## TiW5Al2 in P-4m2
PBEsol results
lowest optical phonon frequency at Γ (imaginary shown as negative): 106.7 cm-1

## Mg4LaZn in Pmma
PET-OMAD-S (machine-learned potential) results
lowest optical phonon frequency at Γ (imaginary shown as negative): 44.64 cm-1

## tetragonal Cd<sub>5</sub>OS<sub>4</sub> in I-4m2, tetragonal
PBEsol results
lowest optical phonon frequency at Γ (imaginary shown as negative): 36.80 cm-1

## ZnSnSeTe in Amm2
LDA results
lowest optical phonon frequency at Γ (imaginary shown as negative): -87.63 cm-1

## trigonal AlGaPSb in P3m1, trigonal, +2.25% shear deformation between [0001] and [11-20]
LDA results
lowest optical phonon frequency at Γ (imaginary shown as negative): 54.10 cm-1

## tetragonal PdFe<sub>2</sub>Ti<sub>3</sub> in P4/mmm, tetragonal
EAM (force field) results
lowest optical phonon frequency at Γ (imaginary shown as negative): 109.4 cm-1

## monoclinic C<sub>6</sub>H<sub>16</sub>ClIN<sub>2</sub>Zn in C2/c, monoclinic, P = 1 GPa
rVV10 results
lowest optical phonon frequency at Γ (imaginary shown as negative): 24.29 cm-1

## tetragonal Ti<sub>3</sub>Ba<sub>4</sub>Se<sub>10</sub> in I4/mmm, tetragonal
SevenNet-l3i5 (machine-learned potential) results
lowest optical phonon frequency at Γ (imaginary shown as negative): -50.31 cm-1

## monoclinic Au<sub>2</sub>UBa<sub>2</sub>S<sub>5</sub> in C2/m, monoclinic
PBEsol results
remark: doubtful
lowest optical phonon frequency at Γ (imaginary shown as negative): 19.14 cm-1

## trigonal Ge<sub>2</sub>SnSSe<sub>2</sub> in P-3m1, trigonal
PET-MAD-S 1.6 (machine-learned potential) results
lowest optical phonon frequency at Γ (imaginary shown as negative): -103.0 cm-1

## orthorhombic NiTiSi<sub>3</sub> in Cmmm, orthorhombic
PET-OMat-S (machine-learned potential) results
lowest optical phonon frequency at Γ (imaginary shown as negative): 39.90 cm-1

## rhombohedral Cu<sub>2</sub>NiBa in R-3m, rhombohedral
PET-OMat-S (machine-learned potential) results
lowest optical phonon frequency at Γ (imaginary shown as negative): 48.12 cm-1

## Cu2CoAl4 in P4/mmm
MACE-MPA-0 (machine-learned potential) results
lowest optical phonon frequency at Γ (imaginary shown as negative): 93.12 cm-1

## orthorhombic Sn<sub>2</sub>C<sub>3</sub> in Imma, orthorhombic
rVV10 results
lowest optical phonon frequency at Γ (imaginary shown as negative): -105.6 cm-1

## tetragonal Pd<sub>2</sub>Pt<sub>5</sub>Hg in I4/mmm, tetragonal
MACE-MPA-0 (machine-learned potential) results
lowest optical phonon frequency at Γ (imaginary shown as negative): 67.67 cm-1

## tetragonal XeBr<sub>2</sub> in I4/mmm, tetragonal
rVV10 results
lowest optical phonon frequency at Γ (imaginary shown as negative): 58.45 cm-1

## AgCu2AsSe4 in P-42m
PBEsol results
lowest optical phonon frequency at Γ (imaginary shown as negative): 39.98 cm-1

## hexagonal Cu<sub>6</sub>YLaCa in P6/mmm, hexagonal
PET-OMat-S (machine-learned potential) results
lowest optical phonon frequency at Γ (imaginary shown as negative): 43.31 cm-1

## tetragonal AlCuNi<sub>2</sub> in P4/mmm, tetragonal
PET-OMat-S (machine-learned potential) results
lowest optical phonon frequency at Γ (imaginary shown as negative): 174.6 cm-1

## tetragonal Ni<sub>3</sub>B in I-42m, tetragonal
MACE-MPA-0 (machine-learned potential) results
lowest optical phonon frequency at Γ (imaginary shown as negative): -57.08 cm-1

## tetragonal PdIr<sub>3</sub>La<sub>2</sub>Si<sub>4</sub> in P-4m2, tetragonal
SevenNet-0 (machine-learned potential) results
lowest optical phonon frequency at Γ (imaginary shown as negative): 49.09 cm-1

## cubic SrB<sub>6</sub> in Pm-3m, cubic, -0.75% [110] uniaxial strain
PBEsol results
lowest optical phonon frequency at Γ (imaginary shown as negative): 155.8 cm-1

## Mn5CoIn6 in Immm
PBEsol results
lowest optical phonon frequency at Γ (imaginary shown as negative): 46.81 cm-1

## tetragonal Sn<sub>6</sub>Pd in P4/mmm, tetragonal
HSE06 results
lowest optical phonon frequency at Γ (imaginary shown as negative): -28.62 cm-1